Computed values

Within PBEsol on r2SCAN+rVV10 geometries, a vacuum-separated ZrO<sub>2</sub> (001) slab containing 6 cation planes and constructed from the non-centrosymmetric orthorhombic structure (space group Pca2_1) (polar axis c, 1×2 cell, with 2 × (OH⁻ added on the positive face and H⁺ added on the negative face), doped with 1 Al for Zr and 1 interstitial H per 53 Å² cell, dopants in the outermost cation layer at the polarization's negative face) (remark: the same calculation in r2SCAN+rVV10 missed its lab check) is found to have a segregation energy relative to the film center (negative = favorable) of -1.282 eV per Al.
a slab model of the monoclinic HfO<sub>2</sub> (-111) surface (P21/c, free-standing, 6 cation layers) (unpassivated, 44 Å² cell containing 2 Al_Hf and 1 oxygen vacancy, dopants in the first cation layer at the surface) was studied in LDA on r2SCAN+rVV10 geometries (remark: the same calculation in r2SCAN+rVV10 missed its lab check), where its segregation energy relative to the film center (negative = favorable) equals -0.643 eV per Al.